First-principles data

We ran DFT (PBEsol) on Al₂TeSe₄ (space group I4/m) ([110] axis strained uniaxially by -2%) and found that its wavenumber of the lowest-lying optical phonon at the Brillouin zone centre (negative if imaginary) is 92.62 cm^-1, its ε∞ (isotropic average) is 9.829 and its directionally averaged long-wavelength refractive index is 3.135.
When Ba₆SrCa₂Zn₃ (space group Cmm2) is calculated with PET-MAD-S 1.6 (machine-learned potential), the wavenumber of the lowest-lying optical phonon at the Brillouin zone centre (negative if imaginary) is 37.24 cm^-1.
We ran DFT (PBEsol) on LuYPd₄Al₂ (space group P6̄m2) and found that its wavenumber of the lowest-lying optical phonon at the Brillouin zone centre (negative if imaginary) is 77.33 cm^-1, its phonon resistivity ρph perpendicular to c at T = 300 K is 12.90 uOhm cm, its phonon-limited resistivity along the c axis at 300 K is 23.63 uOhm cm, its λep is 0.336 and its mean free path le of conduction electrons at 300 K is 8.414 nm.
We ran MACE-MPA-0 (machine-learned potential) on In₄AlAs₃Sb₂ (space group R3m) ((0001) in-plane biaxial strain of +1.5%) and found that its wavenumber of the lowest-lying optical phonon at the Brillouin zone centre (negative if imaginary) is 27.03 cm^-1.
When L12 PdCu₃ (space group Pm3̄m) (under 1.5 GPa pressure) is calculated with DFT (PBEsol), the wavenumber of the lowest-lying optical phonon at the Brillouin zone centre (negative if imaginary) is 154.8 cm^-1.
We ran r2SCAN meta-GGA on TiNbRu₂ (space group P4/mmm) and found that its wavenumber of the lowest-lying optical phonon at the Brillouin zone centre (negative if imaginary) is 113.6 cm^-1.
When ZrTa₃Cr₈ (space group P4̄m2) is calculated with PET-OMat-S (machine-learned potential), the wavenumber of the lowest-lying optical phonon at the Brillouin zone centre (negative if imaginary) is 110.2 cm^-1.
We ran AM05 on TaCr₂Mn (space group F4̄3m) ((111) in-plane biaxial strain of +2.4%) and found that its wavenumber of the lowest-lying optical phonon at the Brillouin zone centre (negative if imaginary) is 211.6 cm^-1.
When AlB₃N₃Sb (space group R3m) (same cell size and shape as AlB₃N₃As) is calculated with MACE-MPA-0 (machine-learned potential), the wavenumber of the lowest-lying optical phonon at the Brillouin zone centre (negative if imaginary) is 99.73 cm^-1.
We ran r2SCAN meta-GGA on GaAsO₃ (space group R3m) and found that its wavenumber of the lowest-lying optical phonon at the Brillouin zone centre (negative if imaginary) is 216.5 cm^-1, its ε∞ (isotropic average) is 3.830, its directionally averaged long-wavelength refractive index is 1.957 and its birefringence (ne − no) is -0.057.
We ran r2SCAN+D3(BJ)-ATM on Sr₅ZnO₆ (space group C2/m) and found that its wavenumber of the lowest-lying optical phonon at the Brillouin zone centre (negative if imaginary) is -116.4 cm^-1, its ε∞ (isotropic average) is 3.764 and its directionally averaged long-wavelength refractive index is 1.940.
When CaPdPtGe₂ (space group I4̄m2) is calculated with DFT (PBEsol), the wavenumber of the lowest-lying optical phonon at the Brillouin zone centre (negative if imaginary) is 63.09 cm^-1.
When NiAu₂Si (space group I4̄m2) is calculated with DFT (PBEsol), the wavenumber of the lowest-lying optical phonon at the Brillouin zone centre (negative if imaginary) is -114.8 cm^-1.
We ran DFT (PBEsol) on Zr2AgGa (space group Pmm2) and found that its wavenumber of the lowest-lying optical phonon at the Brillouin zone centre (negative if imaginary) is 62.39 cm^-1.
When MgAg₂ZrSe₄ (space group I4̄2m) is calculated with r2SCAN meta-GGA, the wavenumber of the lowest-lying optical phonon at the Brillouin zone centre (negative if imaginary) is 30.63 cm^-1.
We ran LC-ωPBE on MgHg3S4 (space group C2/m) and found that its wavenumber of the lowest-lying optical phonon at the Brillouin zone centre (negative if imaginary) is -126.7 cm^-1.